carborundum (space group P6$_3$mc), (0001) I2 intrinsic stacking fault by r²SCAN => expansion normal to the fault plane -0.016 Å, change in electron potential energy across the fault in the direction of the cation face -0.254 eV